Computed values

Q: What does DFT (PBEsol) give for the (100) surface plane of orthorhombic TiNbMoCo in Imm2, #44 (11.1 Å thick layer)?
A: The surface energy per unit area is 2.74 J/m².

Q: What does r2SCAN+D4 give for the (11-20) surface of Rb3Na2AuSb2 in R-3m (11.5 Å film)?
A: The surface energy per unit area is 0.38 J/m².

Task: estimate the SevenNet-0 (machine-learned potential) result for the (001) surface of SrHN in Cmcm (8.1 Å film).
Answer: surface energy per unit area 0.29 J/m²

Q: What does rev-vdW-DF2 give for the (100) surface plane of tetragonal Pt7SnSb2 in I4/mmm, #139 (7.9 Å thick layer) (remark: doubtful: it includes the strain energy of another functional's geometry)?
A: The surface energy per unit area is 1.40 J/m².

Q: What does r2SCAN+D3(BJ)-ATM give for the (11-20) surface plane of rhombohedral La2RuAlO6 in R-3, #148 (5.5 Å thick layer) (remark: doubtful: it includes the strain energy of another functional's geometry)?
A: The surface energy per unit area is 1.24 J/m².

Q: What does DFT (r2SCAN) give for the (110) surface plane of monoclinic Ir3Se2Te4 in C2/m, #12 (7.7 Å thick layer)?
A: The surface energy per unit area is 1.13 J/m².

Task: estimate the DFT (r2SCAN) result for the (100) surface plane of tetragonal YAuO in P4/nmm, #129 (5.7 Å thick layer).
Answer: surface energy per unit area 1.12 J/m²

Task: estimate the DFT (r2SCAN) result for the (100) surface plane of tetragonal La4Sn2O in I4/mmm, #139 (12.1 Å thick layer).
Answer: surface energy per unit area 0.89 J/m²

Task: estimate the SevenNet-l3i5 (machine-learned potential) result for the (001) surface of YIrSn in Pnma (11.9 Å film).
Answer: surface energy per unit area 0.93 J/m²

Task: estimate the r2SCAN+rVV10 result for the (110) surface plane of tetragonal CoPtCuAl5 in P4mm, #99 (4.0 Å thick layer) (remark: doubtful: it includes the strain energy of another functional's geometry).
Answer: surface energy per unit area 1.68 J/m²

Task: estimate the DFT-LDA result for the (010) surface plane of orthorhombic Na2PtS2 in Immm, #71 (13.2 Å thick layer) (remark: doubtful: it includes the strain energy of another functional's geometry).
Answer: surface energy per unit area 0.42 J/m²

Q: What does r2SCAN+D3(BJ)-ATM give for the (11-20) surface plane of rhombohedral BaPdAgZn in R3m, #160 (9.0 Å thick layer)?
A: The surface energy per unit area is 0.86 J/m².

Q: What does SevenNet-l3i5 (machine-learned potential) give for the (100) surface plane of orthorhombic MgZn2S2Te in Imm2, #44 (10.0 Å thick layer)?
A: The surface energy per unit area is 0.28 J/m².

Q: What does r2SCAN+SOC give for the (100) surface plane of orthorhombic YCu2Zn in Pnma, #62 (3.4 Å thick layer)?
A: The surface energy per unit area is 1.43 J/m².

Q: What does hybrid DFT (HSE06) give for the (010) surface of MgZr3Pt2PdIn2 in Amm2 (6.5 Å film) (remark: doubtful: it includes the strain energy of another functional's geometry)?
A: The surface energy per unit area is 1.82 J/m².

Task: estimate the hybrid DFT (HSE06) result for the (001) surface plane of orthorhombic Pt2Cu in Pnma, #62 (4.1 Å thick layer) (remark: doubtful: it includes the strain energy of another functional's geometry).
Answer: surface energy per unit area 1.75 J/m²